Calculated properties

The etch step (*O)SiCl3 + HCl(g) → *OH + SiCl4(g) (HCl breaking the last Si-O back bond; once the site has reacted with 2 HCl) on (101) surface of α-cristobalite SiO2 with 4.9 chlorine atoms per square nanometer (1.63 nm² cell) was studied in HSE06-D3(BJ)//r²SCAN+rVV10 with a ωB97M-V cluster correction (remark: r2SCAN+rVV10 missed its lab check on barriers), where its E_a (from the adsorbed state) equals 1.57 eV, its relative TS energy (separated reactants = 0) equals 1.34 eV, its transition-state energy relative to the adsorbed products equals 1.24 eV and its largest forward energy span between any two states of the reaction profile, including desorption equals 1.57 eV.
The etch step (*Ge)SiHCl2 + H2O(g) → *GeH + SiHCl2(OH)(g) (H2O breaking the last Si-Ge back bond) on Ge(111), with one H on each top Ge atom (1.25 nm² cell) was studied in rev-vdW-DF2//r²SCAN+rVV10 (remark: r2SCAN+rVV10 missed its lab check on barriers), where its E_a (from the adsorbed state) equals 1.20 eV, its relative TS energy (separated reactants = 0) equals 1.02 eV, its transition-state energy relative to the adsorbed products equals 1.71 eV and its largest forward energy span between any two states of the reaction profile, including desorption equals 1.20 eV.
Within HSE06-D3(BJ)//r²SCAN+rVV10, the etch step (*Si)(*SiF)2SiF + H2O(g) → (*Si)(*SiF)2Si(OH) + HF(g) (H2O replacing F) on Si(110), with one F on each top Si atom (1.25 nm² cell) (remark: r2SCAN+rVV10 missed its lab check on barriers) is found to have an E_a (from the adsorbed state) of 1.18 eV, a relative TS energy (separated reactants = 0) of 0.86 eV and a transition-state energy relative to the adsorbed products of 0.42 eV.
The etch step (*N)2(*NH)Si(OCH3) + HF(g) → (*N)2SiF(OCH3)···*NH2 (HF adding across the Si-N back bond (to *NH)) on β-Si3N4(0001) with 6.0 × 10¹⁴ NH2/cm² and 6.0 × 10¹⁴ NH/cm² (1.50 nm² cell) was studied in HSE06-D3(BJ)//r²SCAN+rVV10 with a CCSD(T) cluster correction (remark: r2SCAN+rVV10 missed its lab check on barriers), where its E_a (from the adsorbed state) equals 1.65 eV.
Within RPBE//r²SCAN+rVV10, the etch step (*Ge)(*Si)(*SiH)GeF + HF(g) → (*Si)(*SiH)GeF2 + *GeH (HF breaking the Ge-Ge back bond) on Si0.5Ge0.5(100)-(2×1), with one H on each dimer atom (at the Ge that starts bonded to F at 1.77, Si at 2.40, Si at 2.47 and Ge at 2.44 Å, whose 2.44 Å bond breaks, 1.22 nm² cell) (remark: r2SCAN+rVV10 missed its lab check on barriers; one random arrangement of the alloy) is found to have an E_a (from the adsorbed state) of 1.78 eV, a relative TS energy (separated reactants = 0) of 1.58 eV and an E_a (reverse) of 1.02 eV.
The reaction Al(CH3)3(g) → Al(CH3)2* + CH3* (dissociative adsorption; Al(CH3)2 goes to the N atom and CH3 to the In atom) at two top atoms that face each other across a trough (bare In and bare N) on unpassivated clean InN(10-10) surface (1.61 nm² cell) was studied in rev-vdW-DF2//r²SCAN+rVV10 (remark: r2SCAN+rVV10 missed its lab check on barriers), where its E_a from the adsorbed state equals -0.02 eV, its saddle-point energy relative to the separated reactants equals -2.16 eV, its energy barrier of the reverse step equals 0.03 eV and its overall reaction barrier, maximum energy rise from any state to a subsequent state equals 0.00 eV.
The etch step *AlCl2 + HCl(g) → *AlCl2-Cl + H (on 1 O) (HCl splitting its H-Cl bond; once the site has reacted with 2 HCl) on bare amorphous Al2O3 (at a site with one Al that starts bonded to O at 1.84, O at 1.87, O at 1.90, Cl at 2.12 and Cl at 2.39 Å, 1.11 nm² cell) was studied in rev-vdW-DF2//r²SCAN+rVV10 (remark: not checked against measurements; a barrierless path may exist; a higher saddle may lie on the way; a lower path may exist; one patch of a glass that a learned potential made), where its E_a (from the adsorbed state) equals 0.63 eV, its relative TS energy (separated reactants = 0) equals -0.14 eV and its E_a (reverse) equals 0.81 eV.
Within RPBE//r²SCAN+rVV10, the reaction O-H* + SnBr4 → O-SnBr3* + HBr (first ligand exchange) on hydroxylated monoclinic-phase HfO2(-111) at 2.3 terminal plus 2.3 bridging OH per nm² (1.31 nm² cell) (remark: r2SCAN+rVV10 missed its lab check on barriers; a lower path may exist) is found to have an energy barrier, largest rise from a minimum to a saddle point of 1.36 eV, a relative energy of the TS (separated reactants = 0) of 1.44 eV, a reverse barrier from an intermediate of 0.89 eV and a maximum rise in energy from any state to a later one on the full reaction and desorption profile of 1.44 eV.
The reaction In (second layer) + Si (top layer) → In (top layer) + Si (second layer) (direct exchange between the top two layers; the two bonded atoms swap places directly, with no adatom or vacancy to help) on adsorbate-free Si(001)-(2×1) strained biaxially by −3.0% in the surface plane (2.22 nm² cell) was studied in HSE06-D3(BJ)//r²SCAN+rVV10 (remark: not checked against measurements; its electronic state is in doubt; the surface rearranged as it relaxed), where its E_a (relative to an intermediate) equals 0.75 eV and its energy barrier of the reverse step equals 1.58 eV.